DFT results

Calculations on an O atom (in HO2; bonded to H and O) of reacted O3 (split into OH (with H from the slab, on Si) and HO2 (with H from the slab, on Si)) on H-terminated 4H-SiC(0001) (one H per surface Si) (surface concentration Γ = 1.02 nm⁻²) with r2SCAN on r2SCAN+rVV10 geometries (remark: other products may be lower; less sure, as electrons probably drifted into a level that the hole pulls down) yield a Bader charge on O in the core-hole state, including the charge of the hole of -0.43 e and a ΔN$_{Bader}$ of the adsorbate (core-hole state minus ground state, overestimates charge transfer) of 0.39.